| compound | space group | system | theory | remark | electron affinity χ [eV] |
|---|---|---|---|---|---|
| (111)-oriented Ba2 H6 Os1 surface | Fm-3m | 9.2 Å slab | rVV10 | - | 1.32 |
| (010)-oriented O6 Sn1 Ta2 surface | C2/m | 3.8 Å slab | HISS | - | 3.25 |
| (100)-oriented Ag1 Au1 Cl6 Fr2 surface | I4/mmm | 14.5 Å slab | SCAN+rVV10 | - | 4.96 |
| (11-20)-oriented ordered Ga0.75Al0.25P0.75Sb0.25 surface | R3m | 9.9 Å slab | DFT (LDA) | - | 4.55 |
| YS2 | C2/m | (010) surface, 8.5 Å film | MS0 | - | 2.74 |
| (010)-oriented Cd1 Cu2 Ge1 S3 Te1 surface | Cm | 7.9 Å slab | DFT-HSE06 | - | 3.78 |
| (010)-oriented Mg1 Se2 surface | C2/m | 8.9 Å slab | DFT-r2SCAN | - | 4.69 |
| (010)-oriented anticotunnite Li2S surface | - | 9.4 Å slab | HISS | - | 1.53 |
| CaBi2O4 | C2/m | (001) surface, 12.2 Å film | DFT (LDA) | - | 3.83 |
| NaH2I | P21/m | sheet, 2 layers | r2SCAN+D3(BJ) | doubtful: the cell may not be fully relaxed | 0.84 |
| Sb2 Te3 | P-3m1 | two-dimensional crystal, 3-layer slab | r2SCAN+D3(BJ) | - | 4.21 |
| (100)-oriented Ca4 O5 Zn1 surface | I4 | 11.0 Å slab | DFT (LDA) | - | 1.97 |
| CdZn2SeTe2 | I-4m2 | (100) surface, 6.4 Å film | DFT-HSE06 | - | 3.57 |
| (11-20)-oriented ordered Cd0.25Hg0.75Se0.5Te0.5 surface | R3m | 4.5 Å slab | DFT (LDA) | - | 3.97 |
| (110)-oriented ordered In0.5Al0.5S surface | C2/m | 15.2 Å slab | DFT-HSE06 | - | 4.39 |
| (101)-oriented F1 Se2 Sr1 Y1 surface | P4/nmm | 7.8 Å slab | optB88-vdW | - | 2.93 |
| (010)-oriented Al2 C3 Th2 surface | Pnnm | 5.8 Å slab | DFT-PBEsol | - | 3.15 |
| (11-20)-oriented ordered In0.75Al0.25As surface | P3m1 | 4.2 Å slab | DFT (LDA) | - | 3.70 |
| (010)-oriented ordered In0.6Ga0.4P0.2As0.8 surface | Cm | 8.3 Å slab | DFT-PBEsol | - | 3.94 |
| (010)-oriented Cd1 Pb5 S6 surface | C2/m | 12.3 Å slab | HISS+SOC | - | 3.57 |
| As1 S6 Sb3 | Pmc21 | two-dimensional crystal, thickness 1 layer | rVV10 | doubtful | 4.73 |
| (010)-oriented La2 S1 Te2 surface | Cmc21 | 8.8 Å slab | vdW-DF3-opt1 | - | 2.89 |
| (100)-oriented Hg3 S1 Te2 surface | Imm2 | 11.2 Å slab | DFT (LDA) | - | 4.61 |
| (001)-oriented NaFeGe2O6 pyroxene surface | - | 5.3 Å slab | DFT-PBEsol | not the ground state | 5.96 |
| (010)-oriented Hf1 Se3 Tl2 surface | P21/m | 7.9 Å slab | DFT-r2SCAN | - | 3.39 |
| Sr2SnI6 | C2/m | sheet, 2 layers | DFT (LDA) | - | 3.92 |
| RbAu2AsS4 | I222 | (010) surface, 11.8 Å film | DFT-PBEsol | - | 4.09 |
| LiAuP2 | C2/m | (010) surface, 4.8 Å film | DFT (LDA) | - | 3.53 |
| (010)-oriented double perovskite MgLa2PtO6 surface | - | 8.5 Å slab | DFT-HSE06 | - | 4.08 |
| ordered In0.25Ga0.75Se | - | two-dimensional crystal | SCAN+rVV10 | doubtful | 4.08 |
| I2 Pd1 Te1 | P21/m | two-dimensional crystal, thickness 1 layer | rev-vdW-DF2 | - | 5.47 |
| (10-10)-oriented wurtzite BP surface | P63mc | 8.3 Å slab | DFT (LDA) | - | 4.69 |